Crystal	Case	Theory	Remark	Result
CH3NC(CH2)NCH3* + O* → CH3NC(CH2)NCH2* + OH* step on the (10-11) surface of Ru	-	RPBE//rev-vdW-DF2	-	E_act vs. separately adsorbed reactants 1.37 eV
conversion of surface-bound MoF6 and BH2 into surface-bound MoF5 and BH2F on Mo(110)	-	optB88-vdW//rev-vdW-DF2	the same calculation in rev-vdW-DF2 missed its lab check; an adsorbed state has a lower form, perhaps behind a barrier; the path may rise further; a lower minimum lies just before the saddle; only an estimate, as no saddle converged; further bonds break past the saddle	E_act vs. separately adsorbed reactants 0.15 eV
reaction H2* + Cl* → HCl* + H* on Rh(111) precovered with 6.0 I per nm²	1.01 nm² cell	r2SCAN+rVV10//rev-vdW-DF2	the same calculation in rev-vdW-DF2 missed its lab check on clean surfaces' barriers; DFT didn't follow the whole path; the slab's lower magnetic state isn't used	E_act vs. separately adsorbed reactants 1.23 eV; reverse reaction barrier with respect to separately adsorbed products 0.79 eV